- Ta2NbSe12I (P-421c, #114): PBEsol energy of formation -0.6 eV per atom